DFT results

At the BEEF-vdW level, monoclinic Al4 Au3 Pd1 [Cc] (remark: doubtful: the cell and its end members may not have kept one structure) shows an alloy formation enthalpy from the Pnma parent compounds AuAl and PdAl of -21.48 meV per atom.